Simulation summary

With r2SCAN meta-GGA, we obtain for an H atom (of a hydroxyl; nearest O at 0.970 and 2.91 Å; its O has Ga at 2.02 Å (which has 4 O), Zn at 2.03 Å (4 O), Zn at 2.24 Å (5 O); H at 1.88 Å) at an O vacancy holding two H (charge +2; as one H on metal and a hydroxyl; the missing O was bonded to 1 Ga and 3 Zn; nearest metals Ga at 1.7 Å, Zn at 2.3 Å, Zn at 2.8 Å, Zn at 3.0 Å and Zn at 3.4 Å) in a-Ga-Zn-O (cation ratio Ga:Zn = 1:2) (remark: such values missed their lab check, which had only other elements; a learned potential made the glass) a C_Q(²H) of 0.288 MHz and an electric-field-gradient (EFG) asymmetry η of 0.02. With HSE06 on r2SCAN geometries, we obtain for an H atom (of a hydroxyl; nearest O at 0.972 and 2.15 Å; its O has Zn at 1.90 Å (which has 4 O), In at 2.14 Å (5 O)) at interstitial H (charge +1; as a hydroxyl; nearest metals Zn at 2.5 Å, In at 2.7 Å, Zn at 3.0 Å, Zn at 3.1 Å and Ga at 3.4 Å) in amorphous InGaZnO4 of low density (5.24 g/cm³) (remark: such values missed their lab check, which had only other elements; a learned potential made the glass; includes a lasting rearrangement of the glass) a C_Q(²H) of 0.278 MHz and an electric-field-gradient (EFG) asymmetry η of 0.09. Calculations on an H atom (of a hydroxyl; nearest O at 1.002 and 1.67 Å; its O has Ga at 1.89 Å (which has 5 O), Ga at 1.90 Å (4 O)) at interstitial H (charge -1; as a hydroxyl; nearest metals Ga at 2.3 Å, Ga at 2.4 Å, Ga at 2.6 Å, Ga at 2.7 Å and Ga at 2.8 Å) in amorphous indium gallium zinc oxide with an atomic ratio of In:Ga:Zn = 1:4:1 with LAK on r2SCAN geometries (remark: such values missed their lab check, which had only other elements; a learned potential made the glass; metals trap two of the electrons, and in HSE06 such forms are almost never as stable as charge +1; includes a lasting rearrangement of the glass) yield a C_Q(²H) of 0.184 MHz and an electric-field-gradient (EFG) asymmetry η of 0.13. Calculations on an H atom (neighbours Ga at 1.49 Å (which has 3 O); nearest O at 2.08 and 2.69 Å) at interstitial H (charge -1; as H on metal; nearest metals Ga at 1.5 Å, Ga at 2.5 Å, Ga at 2.8 Å, Ga at 3.2 Å and Ga at 3.4 Å) in amorphous Ga2O3 with HSE06 on r2SCAN geometries (remark: such values missed their lab check, which had only other elements; a learned potential made the glass; usually not the lowest form at this charge) yield a C_Q(²H) of 0.095 MHz and an electric-field-gradient (EFG) asymmetry η of 0.06. Calculations on an H atom (of a hydroxyl; nearest O at 0.990 and 1.78 Å; its O has Ga at 1.92 Å (which has 4 O), Ga at 1.94 Å (5 O)) at interstitial H (charge +1; as a hydroxyl; nearest metals Ga at 2.4 Å, Ga at 2.4 Å, Ga at 2.6 Å, Ga at 2.9 Å and Ga at 2.9 Å) in amorphous Ga-Zn oxide (Ga:Zn = 2:1) with LAK on r2SCAN geometries (remark: such values missed their lab check, which had only other elements; a learned potential made the glass; includes a lasting rearrangement of the glass) yield a C_Q(²H) of 0.215 MHz and an electric-field-gradient (EFG) asymmetry η of 0.10. Calculations on an H atom (neighbours Zn at 1.63 Å (which has 4 O), Zn at 1.77 Å (4 O); nearest O at 2.60 and 2.61 Å) at an O vacancy with one H 2.5 Å away (charge -1; as H on metal; the missing O was bonded to 1 Ga and 2 Zn; the metals nearest to the vacant site are Ga at 1.6 Å, Zn at 1.7 Å, Zn at 2.2 Å, Ga at 2.9 Å and Ga at 3.3 Å) in a-Ga-Zn-O (cation ratio Ga:Zn = 1:1) with HSE06 on r2SCAN geometries (remark: such values missed their lab check, which had only other elements; a learned potential made the glass; metals trap two of the electrons) yield a C_Q(²H) of 0.072 MHz and an electric-field-gradient (EFG) asymmetry η of 0.24. With HSE06 on r2SCAN geometries, we obtain for an H atom (of a hydroxyl; nearest O at 0.977 and 1.99 Å; its O has In at 2.13 Å (which has 5 O), In at 2.14 Å (6 O)) at interstitial H (charge +1; as a hydroxyl; nearest metals In at 2.6 Å, In at 2.8 Å, In at 2.8 Å, Ga at 3.3 Å and In at 3.6 Å) in a-In-Ga-O (cation ratio In:Ga = 2:1) (remark: such values missed their lab check, which had only other elements; a learned potential made the glass) a C_Q(²H) of 0.260 MHz and an electric-field-gradient (EFG) asymmetry η of 0.07. With HSE06 on r2SCAN geometries, we obtain for an H atom (neighbours Zn at 1.69 Å (which has 3 O), Zn at 1.88 Å (4 O); nearest O at 2.58 and 2.71 Å) at an O vacancy with one H 2.8 Å away (charge -1; as H on metal; the missing O was bonded to 1 Ga and 2 Zn; the metals nearest to the vacant site are Zn at 1.5 Å, Ga at 1.6 Å, Zn at 1.9 Å, Zn at 3.2 Å and Zn at 3.5 Å) in a-Ga-Zn-O (cation ratio Ga:Zn = 1:5) (remark: such values missed their lab check, which had only other elements; a learned potential made the glass; metals trap two of the electrons, and in HSE06 such forms are almost never as stable as charge +1) a C_Q(²H) of 0.041 MHz and an electric-field-gradient (EFG) asymmetry η of 0.76. With r2SCAN meta-GGA, we obtain for an H atom (of a hydroxyl; nearest O at 0.983 and 1.89 Å; its O has In at 2.16 Å (which has 6 O), In at 2.32 Å (6 O), In at 2.48 Å (6 O)) at interstitial H (charge -1; as a hydroxyl; nearest metals In at 2.5 Å, In at 2.5 Å, Zn at 2.5 Å, In at 2.8 Å and In at 3.0 Å) in amorphous indium gallium zinc oxide with an atomic ratio of In:Ga:Zn = 4:1:1 (remark: such values missed their lab check, which had only other elements; a learned potential made the glass; metals trap two of the electrons, and in HSE06 such forms are almost never as stable as charge +1; includes a lasting rearrangement of the glass) a C_Q(²H) of 0.240 MHz and an electric-field-gradient (EFG) asymmetry η of 0.06. With HSE06 on r2SCAN geometries, we obtain for an H atom (of a hydroxyl; nearest O at 0.991 and 1.72 Å; its O has In at 2.10 Å (which has 6 O), In at 2.11 Å (5 O), In at 2.25 Å (6 O)) at interstitial H (charge +1; as a hydroxyl; nearest metals In at 2.3 Å, In at 2.6 Å, In at 2.7 Å, In at 2.9 Å and In at 3.3 Å) in amorphous In-Ga-Zn oxide (In:Ga:Zn = 3:1:1) (remark: such values missed their lab check, which had only other elements; a learned potential made the glass; includes a lasting rearrangement of the glass) a C_Q(²H) of 0.218 MHz and an electric-field-gradient (EFG) asymmetry η of 0.07. Calculations on an H atom (neighbours Zn at 1.60 Å (which has 3 O), Zn at 1.87 Å (4 O); nearest O at 2.43 and 2.51 Å) at an O vacancy holding two H (charge 0; as two H on metals; the missing O was bonded to 2 In and 2 Zn; nearest metals In at 2.2 Å, In at 2.2 Å, Zn at 2.4 Å, Zn at 3.1 Å and Zn at 3.1 Å) in amorphous indium gallium zinc oxide with an atomic ratio of In:Ga:Zn = 2:1:3 with HSE06 on r2SCAN geometries (remark: such values missed their lab check, which had only other elements; a learned potential made the glass) yield a C_Q(²H) of 0.052 MHz and an electric-field-gradient (EFG) asymmetry η of 0.59. Calculations on an H atom (neighbours Ga at 1.57 Å (which has 3 O); nearest O at 2.66 and 2.69 Å) at an O vacancy holding one H (charge +1; as H on metal; the missing O was bonded to 1 In and 2 Ga; nearest metals Ga at 1.9 Å, In at 2.3 Å, Ga at 2.8 Å, In at 3.5 Å and In at 3.6 Å) in a-In-Ga-O (cation ratio In:Ga = 1:1) with HSE06 on r2SCAN geometries (remark: such values missed their lab check, which had only other elements; a learned potential made the glass) yield a C_Q(²H) of 0.079 MHz and an electric-field-gradient (EFG) asymmetry η of 0.06.